DFT results

r2SCAN+SOC predicts that conduction electrons in InGaAsP [R3m, no. 160] (remark: The undoped crystal's own electrons and holes change the coefficient by 10 μV/K or more up to 10¹⁸ per cm³ at 600 K and up to 10¹⁹ at 900 K, and the second set's often at heavier doping and lower temperature too. Those values hang on the gap, and on giving electrons and holes the same relaxation time. r2SCAN usually makes a gap too narrow. HSE06 gives these bands a gap of 0.61 eV) has a Seebeck coefficient at 300 K (doping 1e+18 per cm³) of -170 μV/K, a Seebeck coefficient at 300 K (doping 1e+19 per cm³) of -61 μV/K and a Seebeck coefficient at 300 K (doping 1e+20 per cm³) of -38 μV/K. DFT (r2SCAN) predicts that LaCuAl₃ [I4mm, no. 107] has a superconducting temperature at other mu star (0.10) of 0.00 K and a superconducting temperature at other mu star (0.16) of 0.00 K. HSE06+SOC predicts that holes in Bi3InSn2Se8 [C2/m] has a Seebeck coefficient at 900 K (doping 1e+18 per cm³) of -82 μV/K, a Seebeck coefficient at 900 K (doping 1e+19 per cm³) of -72 μV/K, a Seebeck coefficient at 900 K (doping 1e+20 per cm³) of 70 μV/K and a Seebeck coefficient at 900 K (doping 1e+21 per cm³) of 126 μV/K. DFT (r2SCAN) predicts that CaBi2SnO8 [Cmmm] (at 600 K) has a lattice thermal conductivity (a) of 5.9 W/(m K), a lattice thermal conductivity (b) of 3.9 W/(m K) and a lattice thermal conductivity (c) of 6.7 W/(m K). DFT (r2SCAN) predicts that Ba₃GeO₅ [P-43m, no. 215] has a nearest neighbours (Ge–O) of 1.76 Å and a nearest neighbours (Ba–O) of 2.70 Å. DFT (r2SCAN) predicts that 6H-ZnSe [P6₃mc, no. 186] has an energy above hull of 0.0 meV/atom, a cohesive energy of 2.85 eV/atom and a density of 5.27 g/cm³. In the lab, ZnSe (F-43m) shows a density of 5.266 g/cm³. In the lab, ZnSe (zincblende, F-43m) shows a cohesive energy of 2.7 eV per atom. r2SCAN+SOC predicts that conduction electrons in TlDyS₂ [R-3m, no. 166] has a Seebeck coefficient at 600 K (doping 1e+18 per cm³) of -705 μV/K, a Seebeck coefficient at 600 K (doping 1e+19 per cm³) of -507 μV/K, a Seebeck coefficient at 600 K (doping 1e+20 per cm³) of -310 μV/K and a Seebeck coefficient at 600 K (doping 1e+21 per cm³) of -131 μV/K. r2SCAN+SOC predicts that conduction electrons in Mg₂ZnSe₂S [Cmc2₁, no. 36] has a Seebeck coefficient at 900 K (doping 1e+18 per cm³) of -441 μV/K, a Seebeck coefficient at 900 K (doping 1e+19 per cm³) of -249 μV/K and a Seebeck coefficient at 900 K (doping 1e+20 per cm³) of -93 μV/K. r2SCAN+rVV10 predicts that patronite VS₄ (300 K) has a median speed (heat carriers along the worst direction) of 1.3 km/s and a median lifetime (heat carriers along the worst direction) of 14 ps. DFT (r2SCAN) gives hexagonal KLiSO₄ (remark: signs depend on the cell's orientation) an ions' part of the Pockels coefficient (r33) of -0.76 pm/V, an ions' part of the Pockels coefficient (r51) of 0.21 pm/V, an ions' part of the Pockels coefficient (r13) of 0.15 pm/V and an ions' part of the Pockels coefficient (r41) of -0.12 pm/V. r2SCAN+rVV10 gives SrSn₃Se₄ [Cmmm, no. 65] (remark: has imaginary modes; without LO-TO splitting) a highest zone-center phonon of 157 cm-1. DFT (r2SCAN) predicts that BaGaAsO [P6₃mc, no. 186] (remark: signs depend on the cell's orientation) has a piezoelectric strain coefficient (d15) of 10.7 pC/N, a piezoelectric strain coefficient (d31) of 0.3 pC/N and a piezoelectric strain coefficient (d33) of 2.8 pC/N. r2SCAN+rVV10 predicts that tetragonal TlSe (300 K) has a lattice thermal conductivity within one 100 nm grain (a) of 0.33 W/(m K), a lattice thermal conductivity within one 100 nm grain (b) of 0.33 W/(m K) and a lattice thermal conductivity within one 100 nm grain (c) of 0.88 W/(m K). DFT (r2SCAN) predicts that CuU3O10 [P-1] (at 300 K) has a median free path (heat carriers) of 31 nm, a median speed (heat carriers) of 2.4 km/s and a median lifetime (heat carriers) of 11 ps. r2SCAN+U gives MgCrV(PO4)2F2 [P-1] (at 600 K) a frequency below which heat is carried (50%) of 107 cm-1 and a frequency below which heat is carried (90%) of 350 cm-1. r2SCAN+SOC gives mobile holes (h⁺) in MgSc₂SnO₆ [R3, no. 146] a Seebeck coefficient at 900 K (doping 1e+18 per cm³) of 904 μV/K, a Seebeck coefficient at 900 K (doping 1e+19 per cm³) of 705 μV/K, a Seebeck coefficient at 900 K (doping 1e+20 per cm³) of 507 μV/K and a Seebeck coefficient at 900 K (doping 1e+21 per cm³) of 308 μV/K. hybrid DFT (HSE06) predicts that Y2Ti2O5S2 [I4/mmm] has an electronic permittivity of 5.58, a refractive index of 2.36, a birefringence of 0.027, a reflectance below the gap of 0.164 and an electronic polarisability of 23.5 Å³ per formula unit. r2SCAN+rVV10 gives C₅H₁₂ClNO₂ [P2₁, no. 4] an isochoric specific heat at 298 K of 1.21 J/(g K). DFT (r2SCAN) gives KLi₄NbO₅ [P-1, no. 2] (600 K) a lattice thermal conductivity of 1.6 W/(m K), an isotopically pure lattice thermal conductivity of 1.6 W/(m K), a lattice thermal conductivity in 100 nm grains of 1.6 W/(m K), a lattice thermal diffusivity of 0.47 mm²/s, an isochoric heat capacity of 3.51 MJ/(m³ K) and a heat capacity weighted anharmonic linewidth percent of frequency of 7.8. HSE06+SOC predicts that mobile holes (h⁺) in TaVO₅ [Pnma, no. 62] has a Seebeck coefficient at 600 K (doping 1e+18 per cm³) of 746 μV/K, a Seebeck coefficient at 600 K (doping 1e+19 per cm³) of 547 μV/K, a Seebeck coefficient at 600 K (doping 1e+20 per cm³) of 349 μV/K and a Seebeck coefficient at 600 K (doping 1e+21 per cm³) of 150 μV/K. DFT (r2SCAN) gives Pb(OH)Cl [Pnma] a highest phonon frequency of 3752 cm-1, a highest longitudinal phonon frequency at gamma of 3752 cm-1, a mean phonon frequency of 533 cm-1, a Debye temperature of the mean phonon frequency of 1022 K, a widest phonon gap of 3047 cm-1 and a zero point energy of 99.1 meV/atom. r2SCAN+SOC gives conduction electrons in anticotunnite Mg₂Si (remark: The undoped crystal's own electrons and holes change the coefficient by 10 μV/K or more up to 10²⁰ per cm³ at 300 K, up to 10²¹ at 600 K and up to 10²¹ at 900 K, and the second set's often at heavier doping and lower temperature too. Those values, of which some even have their sign reversed, hang on the overlap, and on giving electrons and holes the same relaxation time. r2SCAN can close a real gap) a Seebeck coefficient at 300 K (doping 1e+18 per cm³) of 7 μV/K, a Seebeck coefficient at 300 K (doping 1e+19 per cm³) of 7 μV/K, a Seebeck coefficient at 300 K (doping 1e+20 per cm³) of 5 μV/K and a Seebeck coefficient at 300 K (doping 1e+21 per cm³) of -14 μV/K. HSE06+SOC gives conduction electrons in Al₂GeO [I-42d, no. 122] a Seebeck coefficient at 300 K (doping 1e+18 per cm³) of 11 μV/K, a Seebeck coefficient at 300 K (doping 1e+19 per cm³) of 9 μV/K, a Seebeck coefficient at 300 K (doping 1e+20 per cm³) of -15 μV/K and a Seebeck coefficient at 300 K (doping 1e+21 per cm³) of -15 μV/K. r2SCAN+SOC predicts that monoclinic Cu₂SiS₃ has a undoped carriers of each sign (900 K) of 9.7e+15 per cm³. DFT (r2SCAN) gives Li4NH [I41/a] (at 300 K) a lattice thermal conductivity of 7.8 W/(m K), an isotopically pure lattice thermal conductivity of 7.9 W/(m K), a lattice thermal conductivity in 100 nm grains of 6.2 W/(m K), a lattice thermal diffusivity of 2.7 mm²/s, an isochoric heat capacity of 2.87 MJ/(m³ K) and a heat capacity weighted anharmonic linewidth percent of frequency of 3.2. DFT (r2SCAN) gives HoGaO₃ [Pnma, no. 62] a rms displacement along one axis at 298 K (Ho) of 0.064 Å, a rms displacement along one axis at 298 K (Ga) of 0.059 Å and a rms displacement along one axis at 298 K (O) of 0.071 Å. hybrid DFT (HSE06) gives MnPdO₄ [C2/m, no. 12] an electronic permittivity of 7.50, a refractive index of 2.74, a birefringence of 1.318, a reflectance below the gap of 0.216 and an electronic polarisability of 10.7 Å³ per formula unit. r2SCAN+rVV10 gives C2H10F10N2Np2 [C2/c] (remark: without LO-TO splitting) a highest zone-center phonon of 3302 cm-1. r2SCAN+rVV10 predicts that KPrS2 [R-3m] (at 300 K) has a median free path (heat carriers) of 22 nm, a median speed (heat carriers) of 2.3 km/s and a median lifetime (heat carriers) of 9.5 ps. DFT (r2SCAN) gives DyCuCd [P-62m, no. 189] a highest mode slope of 4.7 cm-1/GPa, a highest mode Gruneisen parameter of 2.07, a least Gruneisen parameter of modes from 50 cm-1 of 1.3 and a bulk modulus of 80 GPa. r2SCAN+rVV10 gives Sr₂MgBiSb [Cmc2₁, no. 36] a rms displacement at 298 K (Sr, a) of 0.111 Å, a rms displacement at 298 K (Sr, b) of 0.126 Å, a rms displacement at 298 K (Sr, c) of 0.137 Å, a rms displacement at 298 K (Mg, a) of 0.105 Å, a rms displacement at 298 K (Mg, b) of 0.119 Å and a rms displacement at 298 K (Mg, c) of 0.133 Å. r2SCAN+rVV10 predicts that KBa₄Sb₃O [I4/mcm, no. 140] (300 K) has a median free path (heat carriers) of 25 nm, a median speed (heat carriers) of 1.8 km/s and a median lifetime (heat carriers) of 13 ps.